DFT results

Ni2GeSi (Pmc21), (010) surface, 17.2 Å film by DFT (r2SCAN) (remark: doubtful: it includes the strain energy of another functional's geometry) → E_surf 2.12 J/m2
Ta2O5 (Cmmm), (100) facet, thickness t = 3.9 Å by DFT-PBE → conduction band minimum below the vacuum level 3.75 eV [experimental value: Ta2O5 (phase not stated): electron affinity 3.2 eV]
GeSb2SeTe3 (R3m), sheet, 1 layer by HSE06@PBE (remark: doubtful) → conduction band minimum below the vacuum level 3.89 eV
In6Ga4P6SbAs3 (Pm) by DFT-PBE → average bond length from As to its 4 closest atoms 2.593 Å, average bond length from Sb to its 4 closest atoms 2.650 Å
Na6SbBi (P-6m2), (11-20) facet, thickness t = 10.9 Å by DFT-PBE → conduction band minimum below the vacuum level 3.12 eV
defect stannite ZnIn2Se4 (I-42m), (101) surface, 10.2 Å film by PBE+D3 (remark: doubtful: it includes the strain energy of another functional's geometry) → E_surf 0.61 J/m2
FeB-type YNi, (001) facet, thickness t = 8.1 Å by DFT-PBEsol → E_surf 1.46 J/m2
BaSrHfZrO6 (C2/c) by MACE-MPA-0+D3(BJ) (machine-learned potential) → formation energy from the elements -3.54 eV/atom